Simulation summary

Compound & Space group & System & Method & Remark & Result \\
\hline
ferroelectric o-phase (Pca21) Hf0.5Zr0.5O2 (001) layer between two grounded Mo (110) contacts & - & 8 cation planes thick, ordered alloy, bcc Mo strained to fit the film, abrupt single-domain model, polarization counted from cubic fluorite, with 1/2 O added for each outermost cation at its top interface, at the bottom electrode & r²SCAN+rVV10 & this method missed its lab check; includes any change in the interface's bonding & switching-induced shift of the electron injection barrier (P away from minus toward the electrode) 0.08 eV; screening length λ_eff 0.006 angstrom \\
metal-ferroelectric-metal stack of (111)-oriented Pca2_1 Hf0.5Zr0.5O2 and Pt(111) electrodes at zero bias & - & 6 cation planes thick, ordered alloy, fcc Pt strained to fit the film, abrupt single-domain model, polarization counted from cubic fluorite, with 1/2 O removed for each outermost cation at its top interface, polarized toward the top interface & LDA on r²SCAN+rVV10 geometries & not checked against measurements; an electrode reconstructed & Ez in the film (+z along the out-of-plane polarization) -1.5 MV/cm \\
GaN(0001) with F:Ga(top) = 3:4 after 3.8 HF per nm² have adsorbed & - & 1.05 nm² surface cell & r²SCAN+rVV10 & a rebuilt layer, which a real surface needn't reach; from a provisional projection; the polar slab has an unscreened field & mean ICOHP prior to modification of the retained back-bonds to F and N neighbours, for surface Ga later bound to 1 newly introduced F -5.26 eV; bond-averaged ICOHP after surface treatment for the surviving backbonds to F and N of a surface Ga atom with 1 newly attached F -5.06 eV \\
alpha-cristobalite SiO2 (101) surface, single silanol coverage 4.9 /nm² & - & reaction O-GaMe2* + O3 → O-GaMe(OOOMe)* (oxidant's insertion; following O-H* + GaMe3 → O-GaMe2* + CH4; the grafted Ga is bonded to one O and one OH of the surface), 1.63 nm² surface cell & HSE06-D3(BJ)//r²SCAN+rVV10 & not checked against measurements & E(product) − E(separated reactants) -2.97 eV; reaction energy relative to the separated reactants, product at the best site found -3.09 eV \\
gaseous HfHF3 & - & name: trifluorohydridohafnium & binary-encounter-Bethe (BEB) theory on G0W0 levels//ωB97X-D3(BJ) & not checked against measurements & kiz (Maxwellian, Te = 2 eV) 5.6e-17 m³/s; kiz (Maxwellian, Te = 3 eV) 6.7e-16 m³/s; kiz (Maxwellian, Te = 5 eV) 5.9e-15 m³/s; kiz (Maxwellian, Te = 10 eV) 3.9e-14 m³/s \\
ruthenium monosilicide (RuSi) & Pm-3m & vacancy-mediated migration of indium, substitutional on the Ru site, paired with V_Ru & r²SCAN & this method missed its lab check; may not be converged with the cell's size & activation energy for diffusion with a frozen-in vacancy concentration 2.97 eV \\
zinc blende indium phosphide & F-43m & defect pair of a silicon substitutional on indium and hydrogen in an interstitial position, charge 0, C3v symmetry, local vibrational mode: the highest of 7, mainly a stretch of Si-H & r²SCAN & - & proportion of the vibrational mode's kinetic energy localised on the hydrogen of the defect 0.97; proportion of the vibrational mode's kinetic energy localised on the silicon of the defect 0.03; angle between ⟨111⟩ and the displacement of the defect H atom 0 ° \\
a-Ga-Zn-O (cation ratio Ga:Zn = 1:1) & - & Zn atom (bonded to 4 O at 1.92 to 2.02 Å) (the lower in coupling of 2 such), defect-free, melt-quenched sample 4 & r²SCAN & such values missed their lab check; a learned potential made the glass & ⁶⁷Zn quadrupolar coupling constant C_Q -19.8 MHz; η (EFG) 0.71 \\
a-In-Zn-O (cation ratio In:Zn = 1:1) & - & Zn atom (bonded to 4 O; to 5 O without the defect; 3.10 Å from the defect) at interstitial H (charge -1; as a hydroxyl; nearest metals Zn at 2.3 Å, In at 2.5 Å, Zn at 2.5 Å, Zn at 2.7 Å and In at 3.0 Å) & HSE06 on r²SCAN geometries & such values missed their lab check; a learned potential made the glass; it may ionize in a larger cell; metals trap two of the electrons, and in HSE06 such forms are almost never as stable as charge +1; includes a lasting rearrangement of the glass & ⁶⁷Zn quadrupolar coupling constant C_Q 28.9 MHz \\
CH2CCHC(CH2)O adsorbed on RuAl(110) exposing both Al and Ru atoms & - & - & optB88-vdW//rev-vdW-DF2 & the same calculation in rev-vdW-DF2 missed its lab check & formation energy (gas-phase references: CH4, H2O, H2) 4.51 eV \\
4H-silicon carbide & - & defect pair of a carbon-on-silicon antisite and a magnesium substitutional on silicon, 4H polytype, charge -2, on the Si site with 4 C at 1.88 to 1.89 Å, atom: Mg with 4 C at 2.08 to 2.12 Å, part of the defect & HSE06 ΔSCF on r²SCAN geometries & such values missed their lab check, which had only other elements; the frozen core may make Mg's shifts 10 to 20% too large & ΔEB(Mg 2p) relative to Mg_Si (q = -2) 0.03 eV \\
the reaction cyclo[CH2CH2CHCHCH2CHCHCH]* → cyclo[CCH2CH2CHCHCHCH2CH]* + H* on Ir(100) & - & - & harmonic transition-state theory on r²SCAN+rVV10//rev-vdW-DF2 & the same calculation in rev-vdW-DF2 missed its lab check on barriers & log10(kf/s⁻¹) at 200 °C 9.2; log10(kf/s⁻¹) at 300 °C 9.9; log10(kf/s⁻¹) at 400 °C 10.4; log10 of the site-normalized backward rate constant in s⁻¹ at unit coverages, 300 °C 6.6 \\
gas-phase oxidative addition Pt(acac)2 + CH4 → PtH(acac)2(CH3) & - & acac: acetylacetonate & PBE0-D3(BJ)//ωB97X-D3(BJ) & the same calculation in ωB97M-V missed its lab check on activation energies & 298 K enthalpy of the transition structure for elementary step 1 of 2 on the singlet PES relative to infinitely separated reactants 160.4 kJ mol⁻¹ \\
bare NiAl(110) & - & ordered monolayer of the alkyne C20H38 (R-C≡CH → RCC* + ½ H2, R = octadecyl), 3.46 molecules per nm², 2 per cell & BEEF-vdW on rev-vdW-DF2 geometries & this kind of calculation missed its lab check; such changes were mostly too negative & overlayer-induced change in work function ΔW -1.45 eV \\
reactant complex of the gas-phase abstraction CuI + SiCl3 → Cu + SiCl3I & - & multiplicity: doublet & ωB97M-V//ωB97X-D3(BJ) & not checked against measurements & enthalpy at 298 K with respect to the infinitely separated reactants -110.4 kJ mol⁻¹ \\
gaseous MoO2Cl & - & name: chlorodioxomolybdenum & G0W0@ωB97X-D3(BJ)//ωB97X-D3(BJ) & not checked against measurements & electron binding energy of occupied level 13, numbered downward from the highest with degenerate levels taken together 28.8 eV \\